First-principles data

a-InGaO (In:Ga = 1:5), O atom (bonded to 1 In and 1 Ga; 3.58 Å from the defect) at an O vacancy with one H 2.9 Å away (charge -1; as H on metal; the missing O was bonded to 4 Ga; the metals nearest to the vacant site are Ga at 1.4 Å, Ga at 1.5 Å, Ga at 2.4 Å, Ga at 3.5 Å and Ga at 3.8 Å)
functional: DFT-r2SCAN
remark: such values missed their lab check; a learned potential made the glass; metals trap two of the electrons, and in HSE06 such forms are almost never as stable as charge +1
¹⁷O C_Q: 5.03 MHz
EFG asymmetry parameter η: 0.56